With r²SCAN, we obtain for the (001) surface of La2Rh2CuGe3 (Amm2) (ending in half a plane of La over Ge and 2 Rh and, on the other side, ending in half a plane of La over Ge and Cu) a mean surface energy of 1.29 J/m² and a mean tensile surface stress averaged over directions of 1.0 N/m.
With HSE06, we obtain for the (211) surface of BaS (Pm-3m) (ending in half a plane of BaS over BaS, from the bulk band edges) an ionization energy of 4.44 eV. In the lab, BaS (cubic, Fm-3m) shows an ionisation energy of 4.9 eV (298 K, photoelectric threshold).
With r²SCAN, we obtain for the (101) surface of DyAsTe (Pnma) (ending in DyTe over Te, from the bulk band edges) (remark: 4f levels left out) an electron affinity of 3.88 eV.
Calculations on a substitutional P impurity at the S site in Sb2AsS2 (C2/m, #12) (crystallographic site 4i, (x, y, z) = (0.2, 0, 0.74)) with r²SCAN+rVV10 with HSE06 band edges yield a transition level above valence band (0/-1) of 0.00 eV and a transition level below conduction band (0/-1) of 0.64 eV.
With r²SCAN+U, we obtain for the (100) Fe(BF4)F surface (C2/c, #15) (top layer F, then F and FeBF) a surface energy of 0.27 J/m2.
With r²SCAN, we obtain for a random alloy of Sn0.929Hf0.071O2 (P4_2/mnm, #136) a volume of 12.1 Å³/atom.
Calculations on the (011) surface of MgB2C2 (Pnnm) (ending in C over B, from the bulk band edges) with HSE06 yield an electron affinity of 1.80 eV.
With HSE06, we obtain for the Mg–B complex (Mg_Si–B_Si) in alpha-quartz SiO2 (remark: the host may rearrange around Mg_Si(0)) a binding energy (positive if they attract) (between neutral defects) of 2.96 eV.